Simulation summary

otherwise clean (110)-oriented In0.5Ga0.5As surface, reaction H* + H* → H2(g) (recombinative desorption) at two bonded surface atoms (Ga-H and As-H), 1.46 nm² surface cell | transition-state theory on RPBE//r2SCAN+rVV10 (remark: r2SCAN+rVV10 missed its lab check on barriers; a higher saddle may lie on the way; one random arrangement of the alloy) | decadic logarithm of the kinetic constant for passing over the barrier, k in s⁻¹, at 400 °C 4.7 | decadic logarithm of the kinetic constant for passing over the barrier, k in s⁻¹, at 550 °C 6.2 | decadic logarithm of the kinetic constant for passing over the barrier, k in s⁻¹, at 700 °C 7.3
β-Si3N4(0001) (NH2: 6.0 nm⁻², NH: 6.0 nm⁻²), band of the antisymmetric N-C stretch of CH3 bonded to N (2 modes per cell) at the reacting site after the step N-H* + Hf(NMe2)4 → N-Hf(NMe2)3* + HNMe2, cell area 1.5 nm² | r2SCAN+rVV10 (remark: the product may have lower forms) | average length of the stretching bonds 1.447 Å | Cartesian interatomic force constant along the bond 20.2 eV/Å²
Al(CH3)3* dissociation to Al(CH3)2* + CH3* on Rh-precovered RhAl(110) (Al/Rh termination, 15.8 Rh adatoms nm⁻²), surface cell area 1.01 nm² | optB88-vdW//rev-vdW-DF2 (remark: this method puts whole depositions too far uphill; a bond is so stretched that an adsorbate may be little more than its pieces; an adsorbed state may be short-lived; it may split as it lands) | reaction energy E_rxn, non-interacting separate adsorbates 0.02 eV
amorphous ternary oxide containing indium and zinc in a mole ratio of 1 to 1, O atom (of a hydroxyl; neighbours In at 2.26 Å (which has 5 O), In at 2.27 Å (6 O), In at 2.37 Å (6 O); H at 0.978 Å; 0.98 Å from the defect) at interstitial H (charge +1; as a hydroxyl; nearest metals In at 2.6 Å, In at 2.7 Å, In at 2.7 Å, In at 2.8 Å and In at 2.9 Å) | HSE06 on r2SCAN geometries (remark: such values missed their lab check; a learned potential made the glass) | electric quadrupole coupling constant C_Q of the O-17 nucleus -5.41 MHz | asymmetry parameter η of the electric field gradient tensor 0.45
tetragonal SrTiO3(001), SrO-ended, hydroxylated and restructured, bearing OH bridged between two Sr as well as lattice OH, with 6.6 HCl nm⁻² adsorbed, 1.21 nm² surface cell | r2SCAN+rVV10 (remark: a rebuilt layer, which a real surface needn't reach) | mean Bader charge before the modification, lifted surface Sr bonded to 4 Cl of the added atoms 1.63 e | average Bader charge after modification on lifted surface Sr bonded to 4 added Cl 1.67 e | average length on the unmodified surface of the back bonds to O that stay intact, for surface Sr later lifted and bonded to 4 added Cl 2.532 Å | mean d(Sr–O) of intact back bonds after modification (lifted surface Sr bearing 4 added Cl) 2.514 Å
ordered Mg0.5Zn0.5Se (space group P-4m2), Re_Mg, ordered compound, μi set to the pure elements | HSE06 (remark: a hybrid suits this metal reservoir poorly; not checked against measurements) | formation energy with the Fermi level at midgap 5.29 eV | thermodynamically stable charge state at EF = E_VBM + Eg/2 1 e | formation energy at the VBM for charge state +3 2.79 eV | formation energy at the VBM for charge state +2 2.94 eV | formation energy at the VBM for charge state +1 3.81 eV | formation energy at the VBM for charge state 0 5.50 eV
SiO2(101) (α-cristobalite, 4.9 single silanols/nm²), band of the antisymmetric Si-O stretch of O bonded to two Si (one mode per cell) at the reacting site after the step O-H* + SiMe3(NEt2) → O-SiMe2(NEt2)* + CH4, cell area 1.6 nm² | PBEsol (remark: such values missed their lab check in r2SCAN+rVV10; the product may have lower forms) | harmonic frequency 1083 cm^-1
wurtzite GaN (space group P63mc), F on N's site next to In on Ga's site, charge +1, spin 1/2, about Cs symmetry, nucleus: Ga with 3 N at 1.90 to 1.91 Å and 1 F at 2.10 Å, 3.33 Å from the atom with the most spin, mean of 2 alike | r2SCAN on HSE06 geometries (remark: this charge is never the stable one; the isotropic part lacks core polarization; in a test radical the isotropic part was over 25% off the all-electron value) | A_iso(⁶⁹Ga) 60.9 MHz | ⁶⁹Ga anisotropic hyperfine parameter b (A∥ = a + 2b) 10.4 MHz
vapor-phase conversion of CoCl2 into CoH(OH)Cl2 via H2O oxidative addition | r2SCAN-D4//ωB97X-D3(BJ) (remark: the same calculation in ωB97M-V missed its lab check on activation energies) | Δ‡H at 298 K (doublet PES, referenced to separated reactants) 169.3 kJ/mol
product complex of V(N(CH3)2)4 + SiH4 → V(N(CH3)2)3(SiH3) + HN(CH3)2 (gas-phase silylation), multiplicity: doublet | ωB97X-D3(BJ) | S_rel (298 K, 1 bar, separated reactants as zero) -144.8 J/(mol K) | net charge of the first reactant fragment from Hirshfeld population analysis 0.06 e | net unpaired spin population on the atoms from the first reactant 1.03
Hf transport along the coincidence interface of Cu(111) with TaN(0001) of WC type, Ta-terminated, near-coincidence 4:3 cell, rotated through 30°, TaN layer under -0.6% and -0.6% in-plane strain | r2SCAN (remark: this method missed its lab check; an idealized interface; may depend on the cell's width) | Q along [-101] (formation + migration) 0.94 eV | Q along [1-21] (formation + migration) 0.94 eV | activation energy in the easiest direction minus the bulk value -0.70 eV | Ea,gb(min) − Ea,bulk + ΔE_seg -0.86 eV
TaB2 (space group P6/mmm), F_i, F2 partial pressure of 1 bar, provided no compound precipitates | r2SCAN+rVV10 on rescaled r2SCAN geometries (remark: not checked against measurements; the real crystal is probably full of vacancies, unlike this ideal one) | log₁₀ ceq (dissolved F atoms per host atom, T = 100 °C) -48.1 | log₁₀ ceq (dissolved F atoms per host atom, T = 400 °C) -28.7 | log₁₀ ceq (dissolved F atoms per host atom, T = 800 °C) -19.6
Ti2AlN (space group P6_3/mmc), Cl_i, Cl2 partial pressure of 1 bar, provided no compound precipitates | r2SCAN (remark: not checked against measurements) | log₁₀ ceq (dissolved Cl atoms per host atom, T = 100 °C) -32.0 | log₁₀ ceq (dissolved Cl atoms per host atom, T = 400 °C) -20.1 | log₁₀ ceq (dissolved Cl atoms per host atom, T = 800 °C) -14.6
the reaction chd* → cyclo[CH2CHCHCHCHCH]* + H* on Mo(110) precovered with 10.7 O per nm², 1.12 nm² cell, chd: 1,3-cyclohexadiene | RPBE//rev-vdW-DF2 (remark: the layer rearranges into a higher form than its reference, and a lower one may exist; the layer has a lower arrangement that the search missed) | activation energy (Ea) relative to the adsorbed reactant state 0.47 eV
additional indium atom in the amorphous Ru80P20 matrix, starting positions at the largest voids, after relaxation, mean over sites | PBEsol on r2SCAN geometries (remark: not checked against measurements; a learned potential made the glass) | heat of solution relative to bulk In 1.29 eV
Ta* on Si-terminated TaSi2(10-12) with SiCl* preadsorbed at a coverage of 2.6 nm⁻², surface cell area 1.53 nm² | rev-vdW-DF2 | q_Bader(ads) 0.65 e | work function shift upon adsorption -0.20 eV | highest unscaled harmonic adsorbate frequency ω_max 161 cm^-1
MgO (space group Fm-3m), vanadium (V, which isn't a vacancy) on Mg's site, charge +1, spin 1, about D4h symmetry, nucleus: O with 1 V at 2.02 Å and 5 Mg at 2.13 to 2.21 Å, 2.02 Å from the atom with the most spin, mean of 4 alike | DD-PBE0 on HSE06 geometries | Fermi contact hyperfine coupling a_iso of ¹⁷O 1.50 MHz | anisotropic ¹⁷O hyperfine coupling constant b (A∥ = a + 2b) -2.25 MHz | Voronoi spin population of the atom 0.014 electrons
beta-Ga2O3 (space group C2/m), Li_Ga, charge +1, spin 3/2, on the Ga site with 4 O at a mean 1.84 Å, about Cs symmetry, nucleus: Ga with 6 O at 1.93 to 2.06 Å, 4.39 Å from the atom with the most spin, mean of 2 alike | HSE06 (remark: the ground state is unsure; the sign means little, as η is near 1) | ⁶⁹Ga quadrupole coupling constant 10.5 MHz | ηQ 0.91
Si2CN4 (space group Aea2), In_C | HSE06 (remark: a charge may not be stable; the carriers may be the host's own; the host's gap may be too narrow; not checked against measurements) | (1-/2-) defect level above the top of the valence band 4.48 eV | (1-/2-) defect level below the bottom of the conduction band 1.31 eV | (2-/3-) defect level above the top of the valence band 4.52 eV | (2-/3-) defect level below the bottom of the conduction band 1.26 eV
amorphous Ga-Zn oxide (Ga:Zn = 5:1), O atom (bonded to 2 Ga and 1 Zn; 2.78 Å from the defect) at an O vacancy with one H 3.9 Å away (charge -1; as H on metal; the missing O was bonded to 2 Ga and 2 Zn; the metals nearest to the vacant site are Ga at 1.4 Å, Ga at 1.7 Å, Ga at 2.1 Å, Ga at 3.0 Å and Ga at 3.6 Å) | LAK on r2SCAN geometries (remark: such values missed their lab check; a learned potential made the glass; metals trap two of the electrons) | electric quadrupole coupling constant C_Q of the O-17 nucleus 3.70 MHz
2% biaxially compressed free-standing ML 2H-MoS2 containing one Ti_Mo defect | rev-vdW-DF2 (remark: a lower bound, as the guest's own compounds aren't counted; not checked against measurements) | formation energy of the neutral defect (Mo-rich, Ti from hcp Ti) 0.21 eV | formation energy of the neutral defect (S-rich, Ti from hcp Ti) -2.43 eV
copper (111) (clean starting surface, added nitrogen coverage 6.1 nm⁻²), recoil ejection of CuN from the surface, kick along the outward normal to the group CuN as a whole with ligands that it shared with its neighbours, which has 5 Cu-Cu, 1 Cu-N and 3 N-Cu bonds to the surface and whose Cu is outermost, 0.66 nm² cell at 0 K | r2SCAN | mean Bader charge on the bonded Cu neighbors before the kick 0.36 e | mean Bader charge on the bonded N neighbors before the kick -1.06 e
HfO2/SiO2 on Si0.75Ge0.25(001) strained to Si, O atom (bonded to 2 Si at 1.63 to 1.65 Å with an angle of 137°; 2.5 Å from the defect's centre; at the Si0.75Ge0.25/SiO2 interface at the channel's lower face) at interstitial H (charge -1; 1.3 Å into the amorphous SiO2 from the Si0.75Ge0.25/SiO2 interface at the channel's lower face) in a stack | r2SCAN ΔSCF on HSE06 geometries (remark: atoms' shifts narrowly missed their lab check; one small model of the interface; the alloy is an ordered stand-in) | O 1s binding energy shift with respect to the same atom without the defect -0.44 eV
aluminum-doped cubic-phase ZnS (F-43m) (Al on 1.56% of Zn sites, 4.0×10²⁰ Al atoms per cm³), neutral dopants in a periodic supercell, undoped r2SCAN lattice parameters, without SOC | LAK on r2SCAN geometries (remark: the same calculation in HSE06 missed its lab check) | Fermi level position with respect to the valence band edge (EF − Ev) 3.855 eV | doping-induced increase in optical bandgap 0.726 eV | electron optical effective mass 0.377 m_0 | ħω_p 1.21 eV